{"formula": "a Si dangling bond (backed by two Ge and one Si) with added Br near the interface of HfO2/SiO2 on Si0.75Ge0.25(001) strained to Si", "case": "0.6 Å into the Si0.75Ge0.25 from interface 4, the lower (001) face of Si0.75Ge0.25 against SiO2", "xc": "HSE06 hybrid DFT", "remark": "one site in one model; shallow levels aren't counted; a lower structure may be missing", "stable charge state for EF from EV to EC in Si0.75Ge0.25 [e]": 0.00}
{"formula": "interstitial O near the SiO2/Si0.75Ge0.25(110) interface, with the Si0.75Ge0.25 strained to Si", "case": "0.3 Å into the Si0.75Ge0.25 from interface 1, bonded to 2 Si at charge 0", "xc": "HSE06 hybrid DFT", "remark": "one site in one model; shallow levels aren't counted", "stable charge state for EF from EV to EC in Si0.75Ge0.25 [e]": 0.00}